First-principles data

- (010)-oriented orthorhombic SnIn₂Pd₂RhY₃ surface [Amm2], 19.7 Å thick layer: PBEsol calculated energy band gap 0.00 eV